Simulation summary

Calculations on CdFe2S4 (I-4) with DFT (r2SCAN) yield a net moment of 0.00 μB per atom.